First-principles data

At the DFT-HSE06 level, the (001) face of Bi₂SSe₂ [Pnma] (11.5 Å film) shows a mean nearest-neighbour distance of 2.657 Å, a film thickness t from the outermost nuclear positions of 10.64 Å and a shortest interatomic distance d_min of 2.543 Å.

According to DFT-HSE06, the (10-10) surface of Zn6S5Se [P31m] (5.7 Å film) has a mean nearest-neighbour distance of 2.291 Å, a film thickness t from the outermost nuclear positions of 4.076 Å and a shortest interatomic distance d_min of 2.249 Å.